{"formula": "bare Cu(111) surface", "case": "ordered monolayer of the thiol C12H23F3S (R-SH → RS* + ½ H2, R = 12,12,12-trifluorododecyl), 3.64 molecules/nm², 1 per cell", "xc": "BEEF-vdW on rev-vdW-DF2 geometries", "remark": "not checked against measurements; without the metal adatoms that real thiolates bind", "energy of reaction per attached molecule starting from the unfunctionalised substrate and the gas (negative if downhill) [eV]": -1.40}